DFT results

Compound & Case & Functional & Remark & TS energy relative to the neutral site and a gas-phase H atom [eV] & E$_{final}$ (ref. neutral site + isolated H atom) [eV] \\
\hline
O vacancy in the interface region of SiO$_{2}$ on Si(001), model 3 & 5.7 Å into the amorphous SiO2 from interface 1, total charge 0, reaction: Si-Si + a free H atom → Si• + H-Si, or a bridge of H & RPBE & one path at one site in one model; not checked against measurements & 0.14 & -1.12 \\